{"formula": "the aqueous cleavage of the Ge-Si bond of GeH2(SiH3)-SiH3 (a cluster model of SiGe) by HF with H3O⁺", "case": "3 further explicit waters, etchant at 1 mol/L, its parts already together, direct path with no adduct", "xc": "ωB97M-V/C-PCM//B3LYP-D4", "remark": "this method missed its lab check; ωB97M-V's barriers for Ge and SiGe are far above those from measured etch rates", "free energy of activation ΔG_act (25 °C, max. rise from reactants or any prior minimum) [kJ/mol]": 267.0, "log10 of the Eyring rate constant per bond (s⁻¹) at 25 °C and 1 M preassociated etchant": -34.0}
{"formula": "RhAl", "sg": "Pm-3m", "case": "Al-site Ni (NiAl)", "xc": "DFT-r2SCAN", "remark": "not checked against measurements; it's magnetic in only some functionals", "formation energy relative to the most stable Ni site in the extreme Rh-rich limit, where a native defect has zero formation energy [eV]": 0.00, "formation energy relative to the most stable Ni site in the extreme Al-rich limit, where a native defect has zero formation energy [eV]": 1.97, "formation energy relative to the most stable Ni site, at the midpoint of the chemical potential range [eV]": 0.34}
{"formula": "native oxide of molybdenum, modeled as amorphous MoO3 with 4.1 OH per nm²", "case": "reaction Si(nPr)(OMe)3 → Si(nPr)(OMe)2* + OMe* (Si(nPr)(OMe)3 = trimethoxy(propyl)silane), 1.46 nm² cell, gas at 10 Pa", "xc": "transition-state theory on ωB97M-V//r2SCAN+rVV10", "remark": "r2SCAN+rVV10 missed its lab check on sticking probabilities; from a constrained structure, not a true saddle; one patch of a glass that a learned potential made; the product can fall back, so it assumes a further step that takes 1 s; with estimated vibrations", "common logarithm of the net per-site reaction rate in s⁻¹ at 150 °C, competition from other reactions ignored": -2.6, "common logarithm of the net per-site reaction rate in s⁻¹ at 250 °C, competition from other reactions ignored": -5.0, "common logarithm of the net per-site reaction rate in s⁻¹ at 350 °C, competition from other reactions ignored": -6.8, "common logarithm of the net per-site reaction rate in s⁻¹ at 450 °C, competition from other reactions ignored": -8.1}
{"formula": "an O vacancy in amorphous In-Zn oxide (In:Zn = 5:1)", "case": "174-atom sample no. 7", "xc": "DD-PBE0", "remark": "a learned potential made the glass; not checked against measurements; corrected for the glass's own relaxation", "defect level +2/0 below EC (positive = below the CBM), with each charge state at its minimum-energy site [eV]": -0.56}
{"formula": "H2 adsorbed on the clean Ru(0001) surface", "case": "coverage 0.99 per nm², intact", "xc": "rev-vdW-DF2", "remark": "the same calculation in r2SCAN+rVV10 missed its lab check; partly dissociated, with a bond stretched by over 18%; at best metastable, as a reacted form is lower in r2SCAN+rVV10", "adsorption energy, negative when adsorption is favourable [eV]": -0.52}
{"formula": "amorphous Si46N32C26H28 (SiCN:H, [H] = 21 at.%)", "case": "reaction Si-N + HF → Si-F + H-N of one molecule with one Si-N bond, at one 1.77 Å bond picked for a low transition state, with the attacked Si bonded to 1 H and 3 N, and the leaving N to 3 Si at angles of 113° and 116° to the bond", "xc": "r2SCAN+rVV10", "remark": "this method missed its lab check on reaction energies; the glass is a bond-switching model; this glass's gap and easiest reactions may be those of defects", "ΔEr with respect to the isolated gas molecule and the empty glass host (exothermic if < 0) [eV]": -1.38}
{"formula": "the gas-phase reaction GaMe2(NHMe) → GaMe2 + NHMe", "xc": "PBE0-D3(BJ)", "r(Ga-N), leaving ligand, reactant geometry [Å]": 1.818, "total Wiberg-Mayer bond order to the leaving ligand": 1.03, "relaxed stretching force constant of the bond being broken [N/m]": 358, "net Bader charge on the leaving group in the reactant [e]": -0.56, "electronic dissociation energy to unrelaxed fragments [kJ/mol]": 367}
{"formula": "4H-SiC", "case": "C-site Li (LiC), 4H polytype, quasi-cubic (k) C site, charge +3, Li relaxed off the site, like an interstitial beside a vacancy, no free-carrier scattering, 1e20 defects/cm³, 300 K, relaxation-time approximation", "xc": "r2SCAN + T-matrix and Boltzmann transport", "remark": "this method missed its lab check on dopants that give free carriers; the defect's scattering is probably a little low", "ν at 50% cumulative κL [THz]": 2.4, "MFP below which phonons contribute 50% of the lattice thermal conductivity [nm]": 2700}
{"formula": "diamond cubic Si", "sg": "Fd-3m", "case": "Al on Si's site next to In on Si's site, charge -1, spin 1/2, about C3v symmetry, nucleus: In with 3 Si at 2.52 Å and 1 Al at 2.71 Å, part of the defect, 2.71 Å from the atom with the most spin", "xc": "DD-PBE0 on HSE06 geometries", "site spin magnetisation (Voronoi-cell integration) [electrons]": 0.232}
{"formula": "gas-phase ligand exchange MoH2Cp2 + AlI3 → MoHCp2I + AlHI2", "xc": "ωB97M-V//ωB97X-D3(BJ)", "quantum tunnelling correction factor at 100 °C from the Eckart model for the highest transition state": 1, "quantum tunnelling correction factor at 200 °C from the Eckart model for the highest transition state": 1, "quantum tunnelling correction factor at 300 °C from the Eckart model for the highest transition state": 1, "quantum tunnelling correction factor at 400 °C from the Eckart model for the highest transition state": 1}
{"formula": "reaction CH2C(O)CHC(CH2)O* + O* → CH2C(O)CHC(CH)O* + OH* on the Rh(211) surface", "xc": "RPBE//rev-vdW-DF2", "remark": "not checked against measurements", "ΔrE for separately adsorbed species [eV]": -0.03}
{"formula": "the gas-phase reaction GeH2(NMe3) → GeH2 + NMe3", "xc": "a collision-limit estimate on r2SCAN-D4//PBE0-D3(BJ)", "remark": "not checked against measurements", "upper limit of log10 k∞ (k∞ in s⁻¹) at 200 °C": 3.7, "upper limit of log10 k∞ (k∞ in s⁻¹) at 300 °C": 6.0, "upper limit of log10 k∞ (k∞ in s⁻¹) at 400 °C": 7.7}
{"formula": "α-Al2O3", "sg": "R-3c", "case": "H interstitial (H_i), charge -1, S6 symmetry, atom: the defect's H, with 2 Al as neighbours", "xc": "DFT-r2SCAN", "highest single-atom vibrational wavenumber with all other atoms frozen [cm^-1]": 2176, "Einstein wavenumber along the intermediate principal axis (all other atoms fixed) [cm^-1]": 1363, "ν̃_E (softest axis, all other atoms fixed) [cm^-1]": 1358}
{"formula": "tetragonal (P42/nmc) ZrO2 with Si on 6.25% of the cation sites", "case": "clamped to the polar phase's (111) plane at 0% biaxial strain, in its own lowest orientation, one quasi-random Zr30Si2O64 cell", "xc": "DFT (LDA)", "remark": "not checked against measurements", "theoretical electronic band gap (counting any defect levels) [eV]": 4.08}
{"formula": "c-[CCCCHCHCH] adsorbed on Al3Ti(110) with Al termination", "xc": "rev-vdW-DF2", "net Bader charge of the adsorbate [e]": -2.75, "adsorbate-induced work function change, one adsorbate per 1.4 nm² [eV]": -0.33, "highest adsorbate normal-mode frequency (harmonic approximation) [cm^-1]": 3088}
{"formula": "rutile cell of 8 TiO2 formula units in which zirconium replaces 1 of the titanium atoms", "case": "(110) film at +2% biaxial strain, space group Cm", "xc": "DFT-PBEsol", "remark": "not checked against measurements; for one orientation of the dopants", "deformation energy vs. the unstressed lattice [meV per formula unit]": 28.1, "average in-plane normal stress (positive in tension) [GPa]": 6.3}